First-principles data

Compound	Symmetry	Case	Method	max. long-lived d moment (PM state) [Bohr magnetons]	Highest instantaneous on-site magnetic moment of the d electrons [Bohr magnetons]	Quasiparticle mass renormalisation
HfNbTaTiC4	P-1, #2	(100) in-plane biaxial strain of -2.4%	PBEsol+DMFT	0.070	1.650	1.034